[PET-MAD-S 1.6 (machine-learned potential)] NbMo7C4 [P3m1]: formation energy = -0.17 eV/atom
[HSE06] CaCu2Al3 [P6/mmm] (remark: doubtful: it includes the strain energy of another functional's geometry): formation energy = -0.33 eV/atom